Compound  Functional  Remark  Result  experimental value
hexagonal Mg(10-10)/orthorhombic Ge2ON2(010) stack  r2SCAN+rVV10 with HSE06 band edges  this method failed a lab check: a barrier's change between two metals on one substrate  n-SBH 1.32 eV; p-SBH 3.14 eV  -
P-6m2 MoP(10-10) on P42/mnm ZnF2(100), fit 4  r2SCAN+rVV10 with HSE06 band edges  this method failed a lab check: a barrier's change between two metals on one substrate  n-SBH 2.25 eV; p-SBH 3.91 eV  -
cubic HfW2(110)/cubic ScPtSb(110) stack  r2SCAN+rVV10 with HSE06 band edges  this method failed a lab check: a barrier's change between two metals on one substrate  n-SBH 0.897 eV; p-SBH -0.120 eV  -
bct In(001)/cubic KCl(100) stack  r2SCAN+rVV10 with HSE06 band edges  this method failed a lab check: a barrier's change between two metals on one substrate  n-SBH 2.71 eV; p-SBH 3.89 eV  -
tetragonal CoGa3(111)/zinc-blende BN(111)B stack  r2SCAN+rVV10 with HSE06 band edges  this method failed a lab check: a barrier's change between two metals on one substrate  n-SBH 4.17 eV; p-SBH 1.62 eV  -
InPO4 gate dielectric on GaN  r2SCAN with hybrid band edges  a learned potential made the glass; this method failed a lab check: barrier for electrons  conduction band offset of InPO4 with respect to GaN 0.870 eV  -
Fm-3m Ca(110) on Pnma LaFeO3(100)  r2SCAN+rVV10 with HSE06 band edges  this method failed a lab check: a barrier's change between two metals on one substrate  n-SBH 0.893 eV; p-SBH 2.77 eV  -
cubic LaRu2(100)/tetragonal BaO2(001) stack  r2SCAN+rVV10 with HSE06 band edges  this method failed a lab check: a barrier's change between two metals on one substrate  n-SBH 1.18 eV; p-SBH 2.68 eV  -
tetragonal HfSiS(001)/tetragonal ZnGeP2(100) stack  r2SCAN+rVV10 with HSE06 band edges  this method failed a lab check: a barrier's change between two metals on one substrate  n-SBH 1.13 eV; p-SBH 0.733 eV  -
tetragonal Ta2Se(001)/cubic ZnTe(110) stack  r2SCAN+rVV10 with HSE06 band edges  this method failed a lab check: a barrier's change between two metals on one substrate  n-SBH 0.562 eV; p-SBH 1.47 eV  -
monoclinic MoTe2(001)/tetragonal LuVO4(100) stack  r2SCAN+rVV10 with HSE06 band edges  this method failed a lab check: a barrier's change between two metals on one substrate  n-SBH 0.853 eV; p-SBH 3.57 eV  -
1L-antimonene/Au(111)  r2SCAN+rVV10 with HSE06 band edges  this method failed a lab check: a barrier's change between two contacts, against spectra  n-SBH 0.771 eV; p-SBH 0.698 eV  -
rhombohedral Ti5Al2C3(0001)/orthorhombic SiSe2(010) stack  r2SCAN+rVV10 with HSE06 band edges  this method failed a lab check: a barrier's change between two metals on one substrate  n-SBH 1.57 eV; p-SBH 1.08 eV  -
cubic Fe(111)/rhombohedral RbSmO2(0001) stack  r2SCAN+rVV10 with HSE06 band edges  this method failed a lab check: a barrier's change between two metals on one substrate; 4f levels left out  n-SBH 4.16 eV; p-SBH 0.724 eV  -
orthorhombic CuSe2(101)/trigonal CuScS2(11-20) stack  r2SCAN+rVV10 with HSE06 band edges  this method failed a lab check: a barrier's change between two metals on one substrate  n-SBH 1.36 eV; p-SBH 0.489 eV  -
rhombohedral PdCoO2(01-12)/t-HfO2(100) stack  r2SCAN+rVV10 with HSE06 band edges  this method failed a lab check: a barrier's change between two metals on one substrate  n-SBH 3.48 eV; p-SBH 2.83 eV  -
Au(001) on YF3(010) (β-YF3 structure)  r2SCAN+rVV10 with HSE06 band edges  -  n-SBH 4.43 eV  -
Pbcn W2C(010) on Imma MgB7(011)  r2SCAN+rVV10 with HSE06 band edges  this method failed a lab check: a barrier's change between two metals on one substrate  n-SBH 0.882 eV; p-SBH 1.27 eV  -
Pm-3m BaMoO3(100) on Pm-3m KMgF3(100)  r2SCAN+rVV10 with HSE06 band edges  this method failed a lab check: a barrier's change between two metals on one substrate  n-SBH 2.49 eV; p-SBH 7.31 eV  -
Pnma SrRuO3(010) on Ibam SiS2(110), fit 3  r2SCAN+rVV10 with HSE06 band edges  this method failed a lab check: a barrier's change between two metals on one substrate  n-SBH 0.524 eV; p-SBH 3.35 eV  -
trigonal PtSe2(0001)/monoclinic HfO2(10-1) stack  r2SCAN+rVV10 with HSE06 band edges  this method failed a lab check: a barrier's change between two metals on one substrate  n-SBH 3.34 eV; p-SBH 2.33 eV  -
Hf on AlAs(001)  r2SCAN with HSE06 band edges  this method failed a lab check: a barrier's change between two contacts on one III–V crystal; this method failed a lab check: a barrier's change between two nitrides or other such compounds on Si or Ge  n-SBH 0.662 eV; p-SBH 1.33 eV  -
1L-SnSe2/Sc(0001)  r2SCAN+rVV10 with HSE06 band edges  the sheet didn't stay whole; this method failed a lab check: a barrier's change between two contacts, against spectra  n-SBH 0.662 eV; p-SBH 0.773 eV  -
hexagonal Ti(10-10)/cubic CdTe(110) stack  r2SCAN+rVV10 with HSE06 band edges  this method failed a lab check: a barrier's change between two metals on one substrate  n-SBH -0.129 eV; p-SBH 1.42 eV  Ti on CdTe: Schottky barrier for holes 1.15 eV